compound & symmetry & method & remark & energy of mixing from Rh2AgCu3 and Ni2AgCu3 in the P4/mmm structure [meV/atom] \\
\hline
Cu₆Ag₂RhNi₃ & I4mm, no. 107 & HSE06 hybrid DFT & doubtful: it includes the strain energy of another functional's geometry & -76.43 \\